Computed values

ωB97M-V//ωB97X-D3(BJ) run on gas-phase dissociation Al(acac)3 → Al(acac)2 + acac, acac: acetylacetonato (remark: not checked against measurements) finished: BDE(0 K) = 4.59 eV
harmonic transition-state theory on rev-vdW-DF2 run on reaction cyclo[C(CH2CH3)CH2CH2CHCH]* → EtCpH* + H* on Si-terminated CoSi2(111), EtCpH: 1-ethylcyclopentadiene (remark: this method missed its lab check on barriers) finished: decadic logarithm of the forward rate coefficient in s⁻¹ at 200 °C = 5.4, decadic logarithm of the forward rate coefficient in s⁻¹ at 300 °C = 6.8, decadic logarithm of the forward rate coefficient in s⁻¹ at 400 °C = 7.7, 300 °C reverse rate constant per site at unit coverages, log10(k/s⁻¹) = 8.2
r2SCAN+rVV10 run on rutile TiO2 with 2 Ti replaced by Ga and 1 oxygen vacancy in a supercell of 8 formula units, most energetically favorable configuration examined, (110) film epitaxially constrained to the IrO2 lattice, symmetry P1 (remark: not checked against measurements; for one orientation of the dopants) finished: theoretical bandgap = 2.41 eV
r2SCAN on r2SCAN+rVV10 geometries run on dried amorphous SiO2, with strained, exposed Si and 1.4 free OH per nm², intact adsorbed AlMe2(OiPr), coverage 0.69 per nm² (remark: one small patch, and a learned potential made the glass; the surface is metastable, as it has a lower form; at best metastable, as a reacted form is lower) finished: ΔVL on adsorption with respect to the adsorbate-free substrate = -0.76 eV
r2SCAN-D4//ωB97X-D3(BJ) run on reactant complex for MoCl5 + B(OH)(OSiH3)2 → Mo(OB(OSiH3)2)Cl4 + HCl in the gas phase, doublet; second reactant: a molecular model of boron's hydroxyl; surface modeled: silica (remark: not checked against measurements) finished: enthalpy change from the free reactants at 298 K = -44.1 kJ/mol
PBEsol run on alumina [R-3c], corundum-type, under pure shear stress along [1-100] on (0001) finished: shear component of the Cauchy stress at an imposed shear strain of 18.8% = 17.3 GPa, shear component of the Cauchy stress at an imposed shear strain of 21% = 17.1 GPa, shear component of the Cauchy stress at an imposed shear strain of 24.5% = 16.0 GPa
DD-PBE0 run on interstitial O2 in amorphous In-Ga-O (In:Ga = 1:1), cavity-adjacent position occupied in the 0 charge state by spin-triplet O2, with a 2.44 Å In–O bond and the second O uncoordinated by metal (remark: a learned potential made the glass; not checked against measurements, and a related check on crystals missed; one site in one model) finished: effective correlation energy U = 0.66 eV
ωB97X-D3(BJ) run on gaseous W(CO)4(N2)⁺, doublet, cation of: tetracarbonyl(dinitrogen)tungsten finished: zero-point vibrational energy = 1.109 eV
scalar-relativistic ωB97M-V run on Ca–Nb pair (neutral atoms, isolated), lowest state identified, spin-unrestricted SCF (remark: unlike r2SCAN's) finished: net unpaired electron count at an internuclear distance of 0.25 Å = 1, net unpaired electron count at an internuclear distance of 1.8 Å = 1, net unpaired electron count at an internuclear distance of 2 Å = 1
r²SCAN run on hcp thallium, after r2SCAN structural relaxation finished: average carrier speed at the Fermi level = 13.1 ×10⁵ m/s
transition-state theory with Eckart tunneling on ωB97M-V//ωB97X-D3(BJ) run on gas-phase reaction Hf(CH3)2Cp2 + Si(OH)(OSiH3)3 → Hf(CH3)Cp2(OH) + Si(CH3)(OSiH3)3, second reactant: a molecular model of a lone silanol; surface modeled: silica (remark: not checked against measurements) finished: log10 of the high-pressure-limit rate constant (cm³ molecule⁻¹ s⁻¹) at 100 °C = -27.0, log10 of the high-pressure-limit rate constant (cm³ molecule⁻¹ s⁻¹) at 200 °C = -25.4, log10 of the high-pressure-limit rate constant (cm³ molecule⁻¹ s⁻¹) at 300 °C = -24.3, log10 of the high-pressure-limit rate constant (cm³ molecule⁻¹ s⁻¹) at 400 °C = -23.5
HSE06 run on zinc blende boron phosphide [F-43m], Mo_{B} defect finished: shortest Mo–P bond length, q = -1 = 2.17 Å, magnitude of the Mo displacement from its lattice site for defect charge -1 = 0.02 Å
PBEsol + Kubo-Greenwood run on aluminum [Fm-3m], randomly distributed H interstitials, mean over directions with stationary atoms, 5.8 defects for every 100 sites of the host lattice (remark: not checked against measurements) finished: residual electrical resistivity = 4.2 micro-ohm cm, concentration-normalised residual resistivity of the defects = 0.73 μΩ cm per % of sites
RPBE run on Al self-interstitial diffusion along the Σ5(310)[001] symmetric tilt grain boundary of CsCl-type IrAl (remark: not checked against measurements; may depend on the cell's width) finished: ΔEm ([1-30]) = 2.82 eV, lowest activation energy for migration along the boundary minus that in the bulk = 0.64 eV, migration barrier in the easiest direction minus the bulk's, plus the segregation energy = -6.52 eV
r2SCAN-D4/SMD//B3LYP-D4 run on Si-H bond cleavage in Si(SiH3)F2-H (Si cluster model) by aqueous F⁻, 3 additional explicit water molecules, 1 M etchant, associative pathway, not the lowest path found (remark: this method missed its lab check) finished: ΔG‡ at 25 °C (maximum rise in G from the reactants or any prior minimum) = 82.6 kJ/mol
HSE06 on r2SCAN geometries run on In-Ga-Zn oxide (amorphous, 4:2:3 metal atomic ratio), O atom (bonded to 2 In and 1 Ga; to 1 In and 2 Ga without the defect; 3.43 Å from the defect) at interstitial H (charge +1; as a hydroxyl; nearest metals In at 2.7 Å, Ga at 2.7 Å, In at 2.8 Å, In at 2.8 Å and Ga at 3.2 Å) (remark: such values missed their lab check; a learned potential made the glass; the sign means little, as η is near 1) finished: ¹⁷O C_Q = -2.45 MHz
PBEsol run on δ-dinickel silicide, r2SCAN cell and atomic positions, with c > a > b finished: ballistic conductance per unit area across the (001) plane = 0.608 ×10¹⁵ S/m², ballistic conductance per unit area across the (100) plane = 0.681 ×10¹⁵ S/m², ballistic conductance per unit area across the (010) plane = 0.651 ×10¹⁵ S/m², ballistic conductance per unit area across the (110) plane = 0.677 ×10¹⁵ S/m², ballistic conductance per unit area across the (101) plane = 0.676 ×10¹⁵ S/m², ballistic conductance per unit area across the (011) plane = 0.645 ×10¹⁵ S/m²
PBEsol run on Cl substituting for Mo at the coincidence interface of tetragonal MoSi2(110) with β-Si3N4(0001), one solute atom per 0.53 nm², matched at 3:1 surface cells, rotated by 29.9°, Si3N4 strained by 3.1% and 2.8% (remark: the same calculation in r2SCAN missed its lab check; an idealized interface, with no sites tried inside the Si3N4; the fracture surfaces are metastable; includes a transfer of charge that parted faces wouldn't have) finished: solute-induced change in the work of separation per solute atom in the Rice-Wang model, solute on the Si3N4 side after fracture (negative = embrittling) = -1.03 eV
LDA run on rutile TiO2, (001) epilayer, strain = 50% of the pseudomorphic value on RhO2, SG P42/mnm, ideal rutile axes a ≤ b (remark: the same calculation in PBEsol on the r2SCAN+rVV10 structure missed its lab check) finished: ε∞ along a = 7.58, ε∞ along b = 7.58, ε∞ along c = 8.78
harmonic transition-state theory on RPBE//rev-vdW-DF2 run on N(CH3)2(ads) → CH3NCH2(ads) + H(ads) on HfSi(210) (Si termination, b < c < a setting) finished: decadic logarithm of the forward rate coefficient in s⁻¹ at 200 °C = 0.9, decadic logarithm of the forward rate coefficient in s⁻¹ at 300 °C = 2.8, decadic logarithm of the forward rate coefficient in s⁻¹ at 400 °C = 4.2, 300 °C reverse rate constant per site at unit coverages, log10(k/s⁻¹) = 9.1
rev-vdW-DF2 run on cyclo-CCCHCHCH/CoAl(110) (Al/Co termination) (remark: this method missed its lab check) finished: energy of formation from CH4(g) and H2(g) = 5.87 eV
HSE06-D3(BJ)//r2SCAN+rVV10 with a ωB97M-V cluster correction run on otherwise H-covered Si(001)-2×1, with one C atom as the first atom's partner in its dimer, reaction Cl* + H* → HCl(g) (recombinative desorption) at neighbouring atoms of two dimers in one row (Si-Cl and Si-H), 2.36 nm² cell (remark: r2SCAN+rVV10 missed its lab check on barriers; a state with two lone dangling bonds may have a lower, spin-polarized form; the saddle may be that of another motion) finished: forward reaction barrier, Ea,fwd = 3.31 eV, backward barrier from the adsorbed products = 0.08 eV
r²SCAN run on tetragonal (P42/nmc) ZrO2 with Al on 12.5% of the cation sites and compensating vacancies on 3.12% of the O sites, stress-free, one quasi-random Zr28Al4O62 cell (remark: not checked against measurements; the tetragonal cell is distorted, and is tetragonal only on average) finished: tr(ε∞)/3 = 4.81
PBEsol ΔSCF on r2SCAN+rVV10 geometries run on Mo(110) with half a monolayer of O adsorbed at three-fold hollows in a (2×1) pattern, C atom (bonded to H and 2 C) of intact adsorbed hexafluoroacetylacetone (enol), coverage 0.89 × 10¹⁴ cm⁻² (remark: not checked against measurements; at best metastable, as a reacted form is lower) finished: core-level C 1s binding-energy shift (relative to C bonded to H and 2 C in gaseous Hhfac, after adding the adsorbate-free surface's work function) = -2.36 eV
PBEsol (partly with r2SCAN force constants) + T-matrix and Boltzmann transport run on zinc blende Ge0.5Si0.5, Ta_{Si} defect, ordered supercell, defect charge +1, Ta displaced from the lattice site, akin to a vacancy–interstitial complex, defect density 1e20 cm^-3, excluding scattering by free carriers (remark: the same calculation in r2SCAN missed its lab check on dopants that give free carriers; from a small supercell, whose images affect the defect strongly; the real, disordered material conducts heat much less well; the force constants are rough) finished: mean inverse phonon lifetime at 0.5 THz from the defect mass difference alone = 0.058 ns⁻¹, mean inverse phonon lifetime at 1 THz from the defect mass difference alone = 1.4 ns⁻¹, mean inverse phonon lifetime at 1.5 THz from the defect mass difference alone = 18 ns⁻¹, mean inverse phonon lifetime at 2 THz from the defect mass difference alone = 180 ns⁻¹, mean inverse phonon lifetime at 3 THz from the defect mass difference alone = 32 ns⁻¹, mean inverse phonon lifetime at 4 THz from the defect mass difference alone = 33 ns⁻¹
r2SCAN+rVV10 run on Al-doped monoclinic HfO2 (P21/c) with Al on 12.5% of cation sites and charge-compensating vacancies on 3.12% of O sites, lattice-matched to the polar phase's (001) plane under 0% biaxial strain, own minimum-energy orientation, cation disorder from a single Hf28Al4O62 SQS finished: V/N_cation = 33.33 Å3, average in-plane stress (positive = tensile, negative = compressive) = 2.3 GPa
HSE06 on r2SCAN+rVV10 geometries run on Si-substituted Pca2₁ ZrO2, 3.12% of cation sites, stress-free, single Zr31SiO64 special quasirandom structure, lowest-barrier path found without constraints for polarization reversal in 32 formula units (remark: not checked against measurements; the path passes a structure below both polar states) finished: polarisation switching barrier = 1.1 meV per formula unit
r2SCAN+rVV10 run on a-SiCN:H (39 at.% H, Si36N22C28H54), reaction Si-H + HF → Si-F + H2 of one molecule with one Si-H bond, at one 1.5 Å bond picked for a low transition state, with the attacked Si bonded to 1 H, 2 N and 1 C, and the leaving H to 1 Si, at the transition state (remark: the glass is a bond-switching model; the highest of 2 saddles) finished: partial charge of the attacked silicon from Bader analysis = 2.85 e, leaving H Bader charge = -0.10 e, QTAIM charge of the molecule's F atom = -0.82 e, Bader charge of the transferred hydrogen = 0.08 e
r²SCAN run on ruthenium monosilicide(100) [Pm-3m], slab: 17.5 Å, cut: stepped, 2D cell: 4.12 Å × 4.12 Å (remark: r2SCAN probably overstates the clean faces' magnetism) finished: work function = 4.70 eV
PBE0-D3(BJ)//ωB97X-D3(BJ) run on gas-phase dissociative electron attachment e⁻ + SiMe2(OtBu) → SiMe2⁻ + OtBu (remark: not checked against measurements) finished: thermochemical onset at 0 K = 3.27 eV
r2SCAN with half a core hole run on non-crystalline InGaZnO4 formed by cooling at 270 kelvin per picosecond, O atom (neighbours Ga at 1.86 Å (which has 4 O), In at 2.15 Å (6 O), In at 2.35 Å (6 O), In at 2.45 Å (6 O)), quenched structure 1, no defects, broadening of 1 eV, energy axis shifted so the ZnO peak matches experiment (remark: such values missed their lab check; a learned potential made the glass) finished: X-ray absorption peak energy Ep (O K edge, 5th of 5 peaks) = 546.8 eV
HSE06 (partly with r2SCAN force constants) + T-matrix and Boltzmann transport run on corundum-type gallium oxide, Hf_{Ga} defect, [defect] = 1×10²⁰ cm⁻³, q = +1, ignoring scattering from mobile carriers (remark: the same calculation in r2SCAN missed its lab check on dopants that give free carriers; the defect's scattering is probably a little low) finished: 300 K lattice thermal conductivity k⊥c = 12.3 W/(m·K), c-axis lattice thermal conductivity κL at 300 K = 13.4 W/(m·K)